First-principles data

Compound, Space group, Case, Theory, Remark, Result
the gas-phase protolysis RhCl(CO)2 + CH3CH(CH3)OH → Rh(CH3CH(CH3)O)(CO)2 + HCl, -, -, PW6B95-D3(BJ)//ωB97X-D3(BJ), the same calculation in ωB97M-V missed its lab check on activation energies; the saddle lies below the separated products, "activation enthalpy at 298 K (from separated reactants, singlet path) 28.8 kJ/mol"
"As–Ag pair (neutral atoms, isolated)", -, "state: lowest found, energy reference: free atoms", scalar-relativistic Hartree-Fock, not checked against measurements, interaction energy (1.4 Å apart) 28.97 eV; interaction energy (1.5 Å apart) 18.86 eV; interaction energy (1.6 Å apart) 12.29 eV; interaction energy (1.8 Å apart) 5.049 eV; interaction energy (2 Å apart) 1.787 eV; interaction energy (2.2 Å apart) 0.346 eV
bare α-Al2O3 (0001) substrate, -, "O atom (bonded to C and Ti, and to Al of the surface; one of 3 alike) of intact adsorbed Ti(OiPr)4, at a coverage of 0.73/nm²", HSE06 ΔSCF on r2SCAN+rVV10 geometries, not checked against measurements, core-level O 1s binding-energy shift (relative to O bonded to C and Ti in gaseous Ti(OiPr)4) 0.57 eV
the reaction Mo(NH3)Cl5* → Mo(HCl)(NH2)Cl4* on Mo/N-terminated β-Mo2N(001), -, -, harmonic transition-state theory on r2SCAN+rVV10//rev-vdW-DF2, "the same calculation in rev-vdW-DF2 missed its lab check on barriers; may include the slab's own magnetism; only an estimate, as no saddle converged", log10 of the forward rate constant in s⁻¹ (200 °C) -12.1; log10 of the forward rate constant in s⁻¹ (300 °C) -7.7; log10 of the forward rate constant in s⁻¹ (400 °C) -4.5
bare Rh(111), -, "Si atom (in C2H6NSi; bonded to N, and to 3 Rh of the surface) of reacted SiH3(NMe2) (split into C2H6NSi (on Rh) and 3 × H (on Rh)), coverage 1.01 per nm²", RPBE ΔSCF on r2SCAN+rVV10 geometries, not checked against measurements; other products may be lower, "core-level Si 2p3/2 binding-energy shift (relative to Si bonded to 3 H and N in gaseous SiH3(NMe2), after adding the adsorbate-free surface's work function) -2.29 eV"
"hydroxylated monoclinic ZrO2(-111), with 4.5 bridging OH per nm²", -, "H2 adsorbed on a full inhibitor layer of aniline (bound by aniline + OH* → C6H6N* + H2O; 2.3 per nm²), 1.33 nm² cell, gas at 10 Pa", transition-state theory on HSE06-D3(BJ)//r2SCAN+rVV10, r2SCAN+rVV10 missed its lab check on layers' densities and losses, "log10 of the equilibrium fractional coverage by the intact molecule, ignoring reactions (250 °C) -7.6"
the gas-phase ion-pair formation e⁻ + Te(OH)(OMe) → Te(OH)⁻ + OCH3⁺ (rearranged) + e⁻, -, -, ωB97M-V//ωB97X-D3(BJ), not checked against measurements, thermochemical threshold energy at 0 K 7.68 eV
amorphous In-Ga-Zn oxide (In:Ga:Zn = 5:1:6), -, "O atom (of a hydroxyl; neighbours Zn at 2.07 Å (which has 4 O), Zn at 2.11 Å (4 O), In at 2.23 Å (5 O); H at 0.992 Å; 0.99 Å from the defect) at interstitial H (charge -1; as a hydroxyl; nearest metals Zn at 2.1 Å, In at 2.4 Å, Zn at 2.5 Å, Zn at 2.6 Å and Zn at 2.9 Å)", HSE06 ΔSCF on r2SCAN geometries, "a learned potential made the glass; the structure isn't a minimum in HSE06; it may ionize in a larger cell; metals trap two of the electrons, and in HSE06 such forms are almost never as stable as charge +1; includes a lasting rearrangement of the glass; without the cell's charged background, about 0.2 eV higher per unit of positive charge", core-level O 1s binding-energy shift (relative to its element's mean in the defect-free film) 1.85 eV
"α-MoO3 (010), clean surface", -, "ligand transfer O* + BBr3 → O-BBr2* + Br*, which hands Br to a top Mo atom (originally bonded to 6 O), cell area 1.29 nm²", RPBE//r2SCAN+rVV10, not checked against measurements; the slab may be too thin, reaction energy (from the separated reactants to the product) 1.27 eV
SiH2Br⁺ formation from gas-phase SiH2Br2 (e⁻ + SiH2Br2 → SiH2Br⁺ + Br + 2e⁻), -, -, r2SCAN-D4//ωB97X-D3(BJ), not checked against measurements, thermochemical threshold energy at 0 K 11.80 eV
wurtzite GaN, P63mc, "W on Ga's site, in its lowest form at each charge", DD-r2SCAN, not checked against measurements, "lowest principal value of the elastic dipole (positive if it expands the crystal) (charge +3, Fermi level at the valence band top) 3.2 eV; middle principal value of the elastic dipole (positive if it expands the crystal) (charge +3, Fermi level at the valence band top) 14.7 eV; highest principal value of the elastic dipole (positive if it expands the crystal) (charge +3, Fermi level at the valence band top) 14.7 eV"
Si(111) terminated with one H per outermost Si atom, -, "etch step (*Si)GeCl3 + Cl(g) → *Si• + GeCl4(g) (Cl• breaking the last Ge-Si back bond, from the Ge side), cell area 1.15 nm²", HSE06-D3(BJ)//r2SCAN+rVV10 with a ωB97M-V cluster correction, not checked against measurements; without the halogen atom's spin-orbit coupling, adsorption energy before reaction (negative if bound) -0.16 eV; reaction energy (from the separated reactants to the separated products) -0.68 eV
polar orthorhombic (Pca21) HfO2 with Yb on 12.5% of the cation sites and compensating vacancies on 3.12% of the O sites, -, "stress-free, one quasi-random Hf28Yb4O62 cell, single domain, axis 1 the long one and 3 along the polarization as counted from fluorite", PBEsol, not checked against measurements, elastic constant C44 74 GPa; elastic constant C55 56 GPa; elastic constant C66 101 GPa
"HfCp(NMe2)3 adsorbed on bare CoSi2(111), ending in a Si-Co-Si trilayer", -, 0.91 intact molecules per nm², vdW-DF2, not checked against measurements, adsorption energy (negative if bound) -0.47 eV
interstitial C at the metastable form of the coincidence interface of NiAl(110) with N-terminated wurtzite AlN(000-1), -, "A = 0.93 nm² per solute, coincidence lattice of 8:11 surface meshes, azimuthal rotation 12.4°, AlN strained by 3.7% and -2.7%", RPBE, "not checked against measurements; an idealized interface, with no sites tried inside the AlN; the clean interface may be only metastable", segregation energy from an interstitial site in bulk NiAl (negative if bound) (most stable site) -1.87 eV
H-free amorphous silicon oxycarbide with 9 at.% C (Si42C10O64 model), -, one CH4 molecule, transition-state theory on r2SCAN on r2SCAN+rVV10 geometries, not checked against measurements; the glass is a bond-switching model; may hold only below about 10^5 Pa; uncertain by an order of magnitude or more; a real film may be far more permeable, "log10 of the permeability in mol/(m s Pa) (dilute gas, 25 °C, median over 5 cells) -41.8"
the gas-phase dissociative ionization e⁻ + Mn(CO)2 → Mn(CO)⁺ + CO + 2 e⁻, -, -, ωB97M-V//ωB97X-D3(BJ), not checked against measurements, thermochemical threshold energy at 0 K 7.13 eV
Al2O3 on (001) germanium, -, O atom (bonded to 2 Al at 1.69 to 1.72 Å with an angle of 130°; 0.9 Å into the amorphous Al2O3 from the interface) in a stack, r2SCAN ΔSCF on HSE06 geometries, atoms' shifts narrowly missed their lab check; one small model of the interface, core-level O 1s binding-energy shift (relative to the mean line inside the amorphous Al2O3) -1.80 eV
zinc blende InAs, F-43m, "Sn substituting for As, -1 charge state, 1 × 10²⁰ defects per cm³, excluding phonon scattering by free carriers", PBEsol (partly with r2SCAN force constants) + T-matrix and Boltzmann transport, the same calculation in r2SCAN missed its lab check on dopants that give free carriers; the host's gap nearly or wholly closes in this functional, mean phonon-defect scattering rate from the mass change alone (0.5 THz) 0.012 ns⁻¹; mean phonon-defect scattering rate from the mass change alone (1 THz) 0.44 ns⁻¹; mean phonon-defect scattering rate from the mass change alone (1.5 THz) 4.3 ns⁻¹; mean phonon-defect scattering rate from the mass change alone (2 THz) 2.2 ns⁻¹
I3 Ir1, Fddd, -, optB88-vdW//rev-vdW-DF2, not checked against measurements, formation energy (from solid Ir and I₂ gas) -0.5 eV/atom
"amorphous TiO2 with 4.1 OH per nm², carrying the product of Mo(CO)6 → Mo(CO)5* + CO", -, "H2 adsorbed, 1.46 nm² cell", rev-vdW-DF2//r2SCAN+rVV10, not checked against measurements; one patch of a glass that a learned potential made, molecular adsorption energy (negative if bound) -0.07 eV
Ru(0001) with one hcp-bound O atom per four top-layer Ru atoms (2×2 periodicity), -, "O atom (bonded to C, and to Ru of the surface) of intact adsorbed EtCOOH, at a coverage of 0.99/nm²", r2SCAN ΔSCF on r2SCAN+rVV10 geometries, not checked against measurements, "core-level O 1s binding-energy shift (relative to O bonded to C in gaseous EtCOOH, after adding the adsorbate-free surface's work function) -0.71 eV; initial-state part of the O 1s shift (relative to O bonded to C in gaseous EtCOOH, after adding the adsorbate-free surface's work function) 2.09 eV; final-state (screening) part of the O 1s shift (relative to O bonded to C in gaseous EtCOOH, after adding the adsorbate-free surface's work function) -2.80 eV"
Al3 Cu2, P-3m1, Cu monovacancy, r2SCAN + defect scattering theory, not checked against measurements, residual resistivity in the dilute limit (averaged over directions) 3.98 μΩ cm per at.%; residual resistivity in the dilute limit (along a) 3.89 μΩ cm per at.%; residual resistivity in the dilute limit (along c) 4.16 μΩ cm per at.%
dissociative ionization of gaseous ZrO(OH) by electron impact to give ZrO + OH⁺ + 2 e⁻, -, -, PBE0-D3(BJ)//ωB97X-D3(BJ), not checked against measurements; a ground state's spin is unsure, thermochemical threshold energy at 0 K 18.08 eV
surface-bound H atom on the Si-terminated PtSi(011) slab, -, "axes b < a < c, 1.3 H atoms/nm², most stable site", rev-vdW-DF2, "run without spin, though it may be magnetic", largest displacement of a host atom 0.09 Å; strain energy of the host lattice 0.05 eV
a-In-Zn-O (cation ratio In:Zn = 1:2), -, "O atom (bonded to 3 In and 1 Zn at 1.98 to 2.15 Å), melt-quench model no. 1, without defects", r²SCAN, such values missed their lab check; a learned potential made the glass, quadrupole coupling C_Q of ¹⁷O 1.66 MHz; field-gradient asymmetry η 0.16
antipolar Pbca phase of ZrO2 with Nd substituted on 12.5% of the cation sites and 3.12% of the O sites vacant for charge compensation, -, "cell and ions relaxed to zero stress, single Zr28Nd4O62 SQS cell", HSE06 on r2SCAN+rVV10 geometries, not checked against measurements; 4f levels left out, theoretical band gap (counting any defect levels) 5.2 eV
α-cristobalite SiO2(101) with 4.9 Q³ silanols/nm², -, "C atom (in C2H6Si; bonded to 3 H and Si; one of 2 alike) of the adsorbed product of the step O-SiMe2(NMe2)* + H → O-SiMe2* + HNMe2 (earlier: SiMe2(NMe2)2 binds at O-H and loses NMe2 as HNMe2), at a coverage of 0.61/nm²", r2SCAN ΔSCF on r2SCAN+rVV10 geometries, "its lab check passed, but had no case like this; the product may have lower forms", "core-level C 1s binding energy (from the vacuum level of the adsorbate-free surface, calibrated to one measured line) 290.00 eV"
gas-phase dissociative ionization e⁻ + InCl(OtBu) → In(OtBu)⁺ + Cl + 2 e⁻, -, -, ωB97M-V//ωB97X-D3(BJ), not checked against measurements, thermochemical threshold energy at 0 K 10.21 eV
amorphous In-Ga-Zn oxide (In:Ga:Zn = 4:2:3), -, "In atom (bonded to 6 O at 2.09 to 2.23 Å), defect-free, quenched sample 5", LAK on r2SCAN geometries, "such values missed their lab check, which had only other elements; a learned potential made the glass", quadrupole coupling C_Q of ¹¹⁵In -173 MHz
wurtzite ZnO, P63mc, "Mn substituting for Zn, lowest-energy structure taken separately for each charge", r²SCAN, not checked against measurements, transition level above valence band (+1/0) 0.58 eV; pressure coefficient of the transition level's height above the valence band (+1/0) 2 meV/GPa; pressure coefficient of the transition level's depth below the conduction band (+1/0) 8 meV/GPa
clean InN(11-20), -, "reaction Zn (adatom) + In (top layer) → Zn (top layer) + In (adatom) (an adatom's exchange into the top layer), 1.40 nm² cell", rev-vdW-DF2//r2SCAN+rVV10, not checked against measurements, reaction energy -0.46 eV